Computed values

formula	symmetry	theory	arithmetic mean of the Voigt and Reuss shear moduli [GPa]	VRH-averaged elastic modulus E [GPa]	largest normal-mode wavenumber at the simulation cell's Brillouin-zone center [1/cm]	Zn2PtO4–Sr2PtO4 mixing energy (Cmmm endmembers as reference) [meV/atom]	polycrystalline Poisson's ratio ν (Hill average)	isotropic aggregate VP [km/s]
SrZnPtO4	P2/m	HSE06	51.66	134.9	581.0	-29.74	0.305	5.091